{"compound": "(101)-oriented Ti₄NiZn surface", "space_group": "P4/mmm, tetragonal", "system": "11.4 Å film", "method": "WC", "remark": "doubtful: it includes the strain energy of another functional's geometry", "surface energy per unit area [J/m²]": 2.45}
{"compound": "Ra₂LuMoO₆", "space_group": "I4/mmm, tetragonal", "system": "phosphorus-on-oxygen substitution (P_O), 1 in 18", "method": "r²SCAN", "mean density of states in a window of roughly ±0.4 eV centred on E_F [states/eV per atom]": 0.339}
{"compound": "Mg₂Ir₅B₂As", "space_group": "P4/mbm, tetragonal", "system": "fluorine-on-boron substitution (F_B), 1 in 12", "method": "r²SCAN", "mean density of states in a window of roughly ±0.4 eV centred on E_F [states/eV per atom]": 0.271}
{"compound": "L12 NbRu₃", "system": "rhodium-on-niobium substitution (Rh_Nb), 1 in 8", "method": "BEEF-vdW", "remark": "doubtful: it includes the strain energy of another functional's geometry", "substitution energy E_sub [eV]": 1.28}
{"compound": "Ti3Al", "space_group": "I4/mmm", "system": "(100) surface, 5.9 Å film", "measured": "bulk Ti3Al (P63/mmc): band gap 0 eV (metallic, no gap)", "method": "HSE12s", "calculated energy band gap [eV]": 0.00}
{"compound": "(11-20)-oriented TaVB₄ surface", "space_group": "P6/mmm, hexagonal", "system": "6.1 Å film", "method": "PBEsol", "surface energy per unit area [J/m²]": 3.13}
{"compound": "CaZnSi", "space_group": "P63/mmc", "system": "Li substituting for Zn, 1 in 8", "method": "r²SCAN", "substitution energy E_sub [eV]": 0.53}
{"compound": "(11-20)-oriented Pt₂PdSi₄ surface", "space_group": "R-3m, rhombohedral", "system": "9.6 Å film", "method": "GAM", "work function φ [eV]": 4.66}